AgMnIO6 (P312) by r²SCAN+U → magnetic moment per atom 0.33 μB per atom
cubic thorium monoxide (ThO) (Fm-3m) by r2SCAN → magnetic moment per atom 0.00 μB per atom
trigonal Y2PBr2 (P-3m1) by r²SCAN+rVV10 → magnetic moment per atom 0.00 μB per atom
cubic barium indium niobate (Ba2InNbO6) (Fm-3m) by PBEsol → magnetic moment per atom 0.00 μB per atom
rhombohedral Bi3Ti3RbTe (R-3m) by r2SCAN → magnetic moment per atom 0.00 μB per atom
CsLuTe2 (R-3m) by r2SCAN → magnetic moment per atom 0.00 μB per atom
tetragonal TiLi3NaO4 (I4/m) by r²SCAN+rVV10 → magnetic moment per atom 0.00 μB per atom
hexagonal Sc2B2S (P-6m2) by r2SCAN → magnetic moment per atom 0.00 μB per atom
monoclinic BiLiTe2 (Cm) by r²SCAN+D4 → magnetic moment per atom 0.00 μB per atom
tetragonal BAsS4 (I-4) by r2SCAN → magnetic moment per atom 0.00 μB per atom
tetragonal Sn2SrBr2F4 (I4/mmm) by r²SCAN+rVV10 → magnetic moment per atom 0.00 μB per atom
tetragonal SnBaGeF (P4/nmm) by r²SCAN+rVV10 → magnetic moment per atom 0.00 μB per atom
orthorhombic TaNd3O7 (Cmcm) by r2SCAN (remark: 4f moments left out) → magnetic moment per atom 0.00 μB per atom
monoclinic CuLu2LiTe4 (P2_1/m) by r²SCAN+rVV10 → magnetic moment per atom 0.00 μB per atom
CsLaGeTe4 (P21) by r²SCAN+rVV10 → magnetic moment per atom 0.00 μB per atom
TiMoReAl (F-43m) by PBE → magnetic moment per atom 0.00 μB per atom
tetragonal FeLaN2 (P4/mmm) by r2SCAN → magnetic moment per atom 0.00 μB per atom
trigonal zirconium dibromide (ZrBr2) (P-3m1) by PBE → magnetic moment per atom 0.00 μB per atom
cubic rubidium perchlorate (RbClO4) (F-43m) by HSE06 → magnetic moment per atom 0.00 μB per atom
B-niobium pentoxide (C2/c) by HSE06 → magnetic moment per atom 0.00 μB per atom
tetragonal Ba2TlNaTe4 (I-42m) by r2SCAN → magnetic moment per atom 0.00 μB per atom
rhombohedral NdPrSb2 (R-3m) by r²SCAN+rVV10 (remark: 4f moments left out) → magnetic moment per atom 0.00 μB per atom
hexagonal MoTa2S6 (P-62m) by r2SCAN → magnetic moment per atom 0.00 μB per atom
rhombohedral PtAcH2 (R-3m) by r2SCAN → magnetic moment per atom 0.00 μB per atom
tetragonal Ca8Sb4H2O (I4/mmm) by r2SCAN → magnetic moment per atom 0.00 μB per atom
YSnP2 (R-3m) by r2SCAN → magnetic moment per atom 0.00 μB per atom
olivine magnesium orthogermanate by r2SCAN → magnetic moment per atom 0.00 μB per atom
orthorhombic PtCa3Sr (Amm2) by r2SCAN → magnetic moment per atom 0.00 μB per atom
trigonal strontium metaniobate (SrNb2O6) (P-31m) by r2SCAN → magnetic moment per atom 0.00 μB per atom
orthorhombic Ga2SiO5 (Pnma) by r2SCAN → magnetic moment per atom 0.00 μB per atom
rhombohedral AlPb4Sb3O13 (R3m) by r2SCAN → magnetic moment per atom 0.00 μB per atom
monoclinic PdSi2As2 (P2_1/c) by PBEsol → magnetic moment per atom 0.00 μB per atom